| Compound | Space group | System | Theory | Remark | Result |
|---|---|---|---|---|---|
| beta-Ga2O3 | C2/m, monoclinic | point defect Bi_{Ga}, charge +1, spin 1/2, on the Ga site with 6 O at a mean 2.00 Å, about Cs symmetry, nucleus: O with 3 Ga at 1.89 to 2.12 Å and 1 Bi at 2.25 Å, 2.25 Å from the atom with the most spin, mean of 2 alike | HSE | - | spin-up minus spin-down p occupation in the atom's PAW sphere 0.079 electrons |
| aqueous [Cd(C3H4N2)2(H2O)4]²⁺ | - | octahedral, singlet, ligand bound by 2 ring N, protonated at ring N ×2; ligand, in any protonation state: pyrazole | ωB97M-V/SMD//B3LYP-D4 with 12 explicit outer waters | - | net intrinsic atomic orbital charge of the outer-sphere water molecules 0.48 e |
| β-Si3N4(10-10) with surface group densities of 4.5 nm⁻² for NH2 and 4.5 nm⁻² for NH | - | etch step (*N)3Si(NH2) + HCl(g) → (*N)3SiCl + NH3(g) (HCl replacing NH2), 1.32 nm² cell | rev-vdW-DF2//r2SCAN+rVV10 | not checked against measurements | E_rxn (non-interacting products minus non-interacting reactants) -0.28 eV; reaction energy from separated reactants to adsorbed products -0.69 eV; desorption energy E_des of the volatile product 0.41 eV |
| zircon-type HfSiO4 | - | La_{Hf}–B_{Si} pair, charge 0 | r²SCAN | such values missed their lab check | initial-state O 1s core-level binding energy shift relative to the pristine crystal for an atom 1.1 Å from the defect center 2.86 eV; initial-state contribution to the O 1s XPS binding-energy shift from the pristine crystal, averaged over 2 atoms 2.4 Å from the defect centre -0.28 eV; initial-state O 1s BE shift vs. pristine bulk (one atom at 2.5 Å from the defect center, lower-valued of 2 distinct environments there) -0.06 eV; initial-state O 1s core-level shift (CLS, binding-energy scale) from pristine bulk for one atom in the shell 2.5 Å from the defect center, higher in value of the shell's 2 site classes 2.86 eV; initial-state O 1s core-level binding energy shift relative to the pristine crystal for an atom 2.6 Å from the defect center -0.03 eV; initial-state Si 2p core-level binding energy shift relative to the pristine crystal for an atom 2.7 Å from the defect center -0.23 eV |
| ordered In0.25Al0.75P | P-43m, cubic | point defect Ru_{i}, an ordered alloy | HSE | a lower state may be missing; this method missed its lab check on levels | PL band width W(300 K) for hole capture by the 0 state 0.29 eV |
| amorphous SiO2 with 1.4 free OH per nm² | - | reaction Si(OiPr)3* + iPrOH(g) → Si(OiPr)4* + H* (on O) at a top Si atom (originally bonded to 4 O), 1.45 nm² cell | ωB97M-V//r2SCAN+rVV10 | not checked against measurements; a state may be metastable; another Si also takes a fifth neighbour, which the equation doesn't show; one patch of a glass that a learned potential made; the site is in a strained three-membered ring; the surface is metastable, as it has a lower form | energy change on ligand uptake -0.37 eV |
| amorphous In-Ga-Zn oxide (In:Ga:Zn = 1:2:1) | - | Ga atom (bonded to 4 O; 2.46 Å from the defect) at interstitial H (charge +1; as a hydroxyl; nearest metals Ga at 2.5 Å, Zn at 2.5 Å, Zn at 2.6 Å, In at 2.8 Å and Ga at 3.0 Å) | HSE06 on r2SCAN geometries | such values missed their lab check; a learned potential made the glass | C_Q (e²qQ/h) of ⁷¹Ga 18.0 MHz |
| amorphous mixed oxide of indium, gallium and zinc in the atomic proportions 1:4:1 | - | O atom (of a hydroxyl; neighbours Ga at 1.91 Å (which has 4 O), Zn at 2.19 Å (4 O), In at 2.37 Å (6 O); H at 0.989 Å; 0.99 Å from the defect) at interstitial H (charge +1; as a hydroxyl; nearest metals Ga at 2.3 Å, Zn at 2.3 Å, Ga at 2.4 Å, Ga at 2.5 Å and In at 2.8 Å), 1 eV broadening, energy scale calibrated to ZnO's measured peak | r2SCAN with half a core hole | not checked against measurements; a learned potential made the glass | O K-edge XAS peak cross-section (1st of 2 peaks) 1.10 Mb; σ_abs at O K-edge peak 2 of 2 1.61 Mb |
| bare monoclinic WO3(001) | - | reaction TiCl4 → TiCl3* + Cl* (dissociative adsorption), 1.08 nm² cell | rev-vdW-DF2//r2SCAN+rVV10 | r2SCAN+rVV10 missed its lab check on barriers | activation barrier from the adsorbed state 0.41 eV; apparent activation energy (TS relative to the separated reactants) -0.42 eV; reverse barrier 0.11 eV; overall reaction barrier, maximum energy rise from any state to a subsequent state 0.41 eV |
| single Nb-for-Ni substitution 1.6 Å under the mixed Ni–Si termination of NiSi(010) | - | axes b < a < c | rev-vdW-DF2 | metastable, as a structure with a displaced host atom lies lower | Nb height above the topmost atoms of the clean surface -1.09 angstrom; displacement Δr of Nb from its nominal lattice site 0.66 angstrom; shortest Nb–Si distance 2.52 angstrom; shortest Nb–Ni distance 2.61 angstrom; q_Bader(Nb) 0.85 e; largest shift in a host atom's position 0.90 angstrom |
| gas-phase protolysis Mo((CH3)3CN)2Cl2 + HCOOH → Mo((CH3)3CN)2(HCOO)Cl + HCl | - | - | r2SCAN-D4//ωB97X-D3(BJ) | the same calculation in ωB97M-V missed its lab check on transition metals' reaction enthalpies | heat of reaction ΔH at 298 K 21.9 kJ mol⁻¹ |
| interstitial oxygen in low-density amorphous InGaZnO4 (5.53 g/cm³) | - | at a site where it rests at charge 0 as a peroxide ion, with O bonded to Zn at 2.00 Å, Ga at 2.05 Å, In at 2.38 Å, and O bonded to Zn at 1.97 Å, Zn at 2.11 Å, Fermi level at the conduction band minimum, against ½O2 | HISS | a learned potential made the glass; not checked against measurements, and a related check on crystals missed; one site in one model; includes a lasting rearrangement of the glass | defect formation energy, q = -2 -2.16 eV |
| Hf(NMe2)4 adsorbed on AlN(10-10), with one F on each top Al and one H on each top N | - | coverage 1.08 per nm², intact | rev-vdW-DF2//r2SCAN+rVV10 | not checked against measurements | E_ads (negative for stable adsorption) -0.62 eV |
| 4H-SiC | - | Si_{C}–Sc_{Si} pair, 4H polytype, charge 0, spin 1/2, on the quasi-cubic site of C and the quasi-cubic site of Si, about C3v symmetry, nucleus: Sc with 4 C at 2.07 to 2.28 Å and 4 Si at 2.53 to 2.63 Å, part of the defect, 2.53 Å from the atom with the most spin | DD-PBE0 on HSE06 geometries | - | spin density integrated over the atom's Voronoi cell 0.164 electrons |
| cleavage of the Mo–O bond by aqueous OH⁻ in the MoO2(OH)-OMoO2OH cluster model of MoO3 | - | 3 further explicit waters, etchant at 1 mol/L, hydrolysis | ωB97M-V/SMD//B3LYP-D4 | this method missed its lab check; the metal has fewer neighbors than in many solids, so may react far more easily than its film; the metal may hold too few waters; ωB97M-V's barriers on metals are below measured ones; forms with a further bridge, which can be much lower, were left out | gas-phase electronic component of the free-energy barrier at 25 °C 2.2 kJ mol⁻¹; continuum solvation contribution to the Gibbs energy of activation at 25 °C 37.8 kJ mol⁻¹; ZPE part of the Gibbs barrier (25 °C) -9.8 kJ mol⁻¹; thermal enthalpy part of the Gibbs energy barrier at 25 °C -1.5 kJ mol⁻¹; contribution of the entropy of activation to ΔG‡ at 25 °C (−TΔS‡) 1.2 kJ mol⁻¹ |
| rutile SnO2(110) hydroxylated to 4.7 terminal OH and 4.7 bridging OH per nm² | - | surface O atom (bonded to 2 Sn, and to Sn of the adsorbate; 0.7 Å below the adsorbate-free surface's top heavy atom) beside the adsorbed product of the step O-H* + O-Sn(NMe2)3* → (O)2Sn(NMe2)2* + HNMe2 (earlier: Sn(NMe2)4 binds at O-H and loses NMe2 as HNMe2), coverage 0.78 per nm² | r2SCAN ΔSCF on r2SCAN+rVV10 geometries | its lab check passed, but had no case like this; the product may have lower forms | O 1s core ionization energy (relative to the vacuum level of the surface with no adsorbate, calibrated using one experimental peak) 536.52 eV; O 1s core-level shift with respect to the substrate line 0.51 eV; O 1s CLS in the initial-state approximation, relative to the substrate peak 0.45 eV; final-state term of ΔE_B(O 1s) relative to the substrate peak 0.06 eV |
| amorphous mixed oxide of indium, gallium and zinc in the atomic proportions 3:2:1 | - | O atom (of those within 4 Å) whose 1s level changes most at an O vacancy (charge +2) | r2SCAN with a full core hole | such values missed their lab check; a learned potential made the glass; some sites aren't minima in HSE06; some sites include a lasting rearrangement of the glass | O K-edge XAS onset energy averaged over 36 sites (at a cross section of 0.25 Mb, broadened by 1 eV, aligned to the experimental ZnO peak) 531.82 eV; 36-site minimum of the O K-shell photoabsorption threshold E_th (0.25 Mb crossing, 1 eV smearing, calibrated to the experimental ZnO peak position) 530.45 eV; maximum O K-edge absorption onset over 36 sites (cross-section threshold 0.25 Mb, 1 eV broadening, calibrated to the measured ZnO peak) 532.98 eV; spread (1 s.d.) of the X-ray absorption onset at the oxygen K edge among 36 sites 0.62 eV; mean O K-edge onset energy of the 4 sites coordinated by 2 In and 1 Ga (at a cross section of 0.25 Mb, 1 eV broadening, aligned to the experimental ZnO peak) 531.66 eV; O K-edge onset for O bonded to 2 In + 1 Ga + 1 Zn (σ = 0.25 Mb, 1 eV broadening, calibrated to expt. ZnO peak, avg. of 5 sites) 532.07 eV |
| nitrided 4H-SiC(11-20)/SiO2 stack | - | Si atom (bonded to 1 H at 1.48 Å, 1 N at 1.81 Å and 2 C at 1.82 to 1.92 Å; 5.7 Å from the defect's centre; 0.7 Å into the 4H-SiC from the interface) at interstitial H (charge -1; 2.4 Å into the amorphous SiO2 from the interface) in a stack | PBEsol ΔSCF on HSE06 geometries | atoms' shifts narrowly missed their lab check; one small model of the interface; the frozen core made Si's shifts 12% too large in test molecules | E_B(Si 2p) − ⟨E_B⟩(Si 2p inside defect-free 4H-SiC) -0.49 eV; initial-state (IS) core-level shift ΔE_IS of Si 2p, with the mean binding energy inside defect-free 4H-SiC taken as zero -0.80 eV; final-state contribution to the Si 2p core-level shift relative to the mean line inside defect-free 4H-SiC 0.31 eV |
| m-HfO2 | - | N_{O}–Ca_{Hf} pair, in its lowest form at each charge | HSE | the supercell may bias an open shell's anisotropy; not checked against measurements | (+1/0) charge transition level above the VBM at -1.5% hydrostatic volume change 2.002 eV; (+1/0) charge transition level above the VBM at +1.5% hydrostatic volume change 2.152 eV; thermodynamic transition level ε(+1/0) relative to the valence band maximum under -2% biaxial strain in the (001) plane 2.117 eV; thermodynamic transition level ε(+1/0) relative to the valence band maximum under +2% biaxial strain in the (001) plane 2.121 eV; ε(+1/0) − E_VBM under [100] uniaxial stress at -1% strain 2.048 eV; ε(+1/0) − E_VBM under [100] uniaxial stress at +1% strain 2.098 eV |
| the reaction CH3CH2OH* → CH2CH2OH* + H* on Rh(111) precovered with 1.9 (MeCp) per nm² | - | 1.57 nm² cell | optB88-vdW//rev-vdW-DF2 | the same calculation in rev-vdW-DF2 missed its lab check on clean surfaces' barriers | forward activation barrier from the adsorbed reactant 0.84 eV; reverse activation energy relative to the separately adsorbed products 0.74 eV |
| aqueous [Hf(C4H3O5)(OH)(H2O)3] | - | capped octahedral, singlet, ligand bound by 1 alcohol O and 2 carboxyl O; ligand, in any protonation state: L-malate | B3LYP-D4/C-PCM with 12 explicit outer waters | - | mean interatomic distance from Hf to the ligand's alcoholic O 2.073 angstrom; mean length of the Hf–O bonds to the ligand's carboxyl donors 2.205 angstrom; mean hafnium–oxygen distance for coordinated OH⁻ 2.089 angstrom; d_avg(Hf–OH₂) 2.217 angstrom; total number of HBs donated to the outer solvating waters 6; number of hydrogen bonds accepted from outer-sphere water molecules 7 |
| amorphous ternary oxide containing indium and gallium in a mole ratio of 1 to 1 | - | O atom (bonded to 3 In and 1 Ga; 3.42 Å from the defect) at interstitial H (charge -1; as a hydroxyl; nearest metals In at 2.4 Å, Ga at 2.4 Å, Ga at 2.5 Å, Ga at 2.8 Å and Ga at 3.1 Å) | r²SCAN | not checked against measurements; a learned potential made the glass; it may ionize in a larger cell; metals trap two of the electrons, and in HSE06 such forms are almost never as stable as charge +1; without the cell's charged background, about 0.2 eV higher per unit of positive charge; with the core hole its sign may differ | initial-state O 1s core-level binding energy shift relative to the O average in the defect-free film 0.09 eV; O 1s BE shift (initial state only, same atom, defective minus pristine) 0.30 eV |
| reaction Ir(EtCp)(cod)* → Ir(cyclo[C(CHCH3)CHCHCHCH])(cod)* + H* on Ir(111) precovered with 5.6 CO per nm² | - | 1.61 nm² cell, cod: 1,5-cyclooctadiene | optB88-vdW//rev-vdW-DF2 | the same calculation in rev-vdW-DF2 missed its lab check on clean surfaces' barriers; the barrier may be too high, as the path starts above the reactants' lowest state; any barrier to entering the layer is left out; only an estimate, as no saddle converged | energy of the activated complex relative to the reactant in the gas phase -0.51 eV |
| gas-phase dissociation YH(OiPr)2 → Y(OiPr)2 + H | - | - | r2SCAN-D4//ωB97X-D3(BJ) | not checked against measurements | bond dissociation energy (BDE) at 0 K 2.78 eV |